Simulation summary

Calculations on a two-dimensional structure of SnZrTe4 (-2% in-plane biaxial strain) with GGA-PBEsol (remark: doubtful) yield a mean density of states in a window of roughly ±0.2 eV centred on E_F of 0.360 states/eV per atom. With WC, we obtain for Al2Zr6CO in C2/m a mean density of states in a window of roughly ±0.2 eV centred on E_F of 0.637 states/eV per atom. Calculations on AlRuBi2O6 in Fm-3m with r²SCAN yield a mean density of states in a window of roughly ±0.2 eV centred on E_F of 0.319 states/eV per atom and a spin polarization near E_F of -87.32 %. Calculations on FeNiB2 in Pmc21 (+2.25% biaxial strain in the (001) plane) with LDA (remark: doubtful) yield a mean density of states in a window of roughly ±0.2 eV centred on E_F of 0.168 states/eV per atom. With PW91, we obtain for Ru2Ir in P-3m1 a mean density of states in a window of roughly ±0.2 eV centred on E_F of 0.968 states/eV per atom and a mean Fermi velocity ⟨v_F⟩ of 5.839 10⁵ m/s. With GGA-PBEsol, we obtain for NbTaCN in P4/mmm a mean density of states in a window of roughly ±0.2 eV centred on E_F of 0.404 states/eV per atom and a mean Fermi velocity ⟨v_F⟩ of 8.591 10⁵ m/s. Calculations on Ag2I3 in R-3c (P = 8 GPa) with GGA-PBE yield a mean density of states in a window of roughly ±0.2 eV centred on E_F of 0.796 states/eV per atom. Calculations on NiPtCoW in Pmmm (-0.8% (001) biaxial strain) with GGA-PBEsol yield a mean density of states in a window of roughly ±0.2 eV centred on E_F of 1.296 states/eV per atom, a mean Fermi velocity ⟨v_F⟩ of 2.276 10⁵ m/s, an E_strained − E_unstrained of 2.160 meV per atom and an avg. in-plane stress (+ = tension) of -3.485 GPa. With rVV10, we obtain for BiO2 in P42/mnm a mean density of states in a window of roughly ±0.2 eV centred on E_F of 0.382 states/eV per atom. Calculations on Pb3Ge2Si in P3m1 (at 1.5 GPa) with LDA yield a mean density of states in a window of roughly ±0.2 eV centred on E_F of 0.076 states/eV per atom. With PBE+D3, we obtain for AuZn2Ga2 in Ccc2 (remark: doubtful: the k-mesh, or the interpolation on it, may be too coarse) a mean density of states in a window of roughly ±0.2 eV centred on E_F of 0.308 states/eV per atom. Calculations on a two-dimensional structure of Pt2VSe6 with GGA-PBE yield a mean density of states in a window of roughly ±0.2 eV centred on E_F of 0.567 states/eV per atom, a spin polarization near E_F of 78.54 % and a highest spin magnetic moment among all atomic sites of 1.208 μ_B.